Simulation summary

| Crystal | Space group | Method | Lowest Γ-point phonon frequency excluding acoustic modes (imaginary reported as negative) [cm-1] |
|---|---|---|---|
| trigonal Ga2Cu3Ag | P3m1 | PET-OMat-S (machine-learned potential) | 21.20 |